Computed values

## germanium (100) (clean p(2×2) asymmetric-dimer starting surface, HBr uptake 0.8 nm⁻²), recoil ejection of GeBr from the surface, 7.327 eV of recoil energy imparted along the outward normal to the entire GeBr moiety, attached via 3 Ge–Ge bonds with its Ge lying 2.23 Å beneath the topmost atom, 1.28 nm² simulation cell, 0 K, single run
r²SCAN molecular dynamics results
instantaneous restoring force experienced by the GeBr moiety at time 18.39 fs: 2.64 eV/Å
instantaneous restoring force experienced by the GeBr moiety at time 35.99 fs: 3.19 eV/Å
instantaneous restoring force experienced by the GeBr moiety at time 57.99 fs: 1.86 eV/Å
instantaneous restoring force experienced by the GeBr moiety at time 82.19 fs: 1.73 eV/Å
instantaneous restoring force experienced by the GeBr moiety at time 108.59 fs: 1.40 eV/Å
instantaneous restoring force experienced by the GeBr moiety at time 141.59 fs: 1.23 eV/Å